Computed values

1. cobalt nickel silicide (CoNiSi$_4$) (space group Pmmn), (1 0 0)-oriented surface, film thickness 7.5 Å: r2SCAN average nearest-neighbor distance 2.300 Å, film thickness t from the outermost nuclear positions 5.781 Å, minimum nearest-neighbour distance 2.278 Å
2. palladium nickel telluride (PdNiTe) (space group Pnma), (0 1 0)-oriented surface, film thickness 5.6 Å: r2SCAN average nearest-neighbor distance 2.531 Å, film thickness t from the outermost nuclear positions 4.112 Å, minimum nearest-neighbour distance 2.452 Å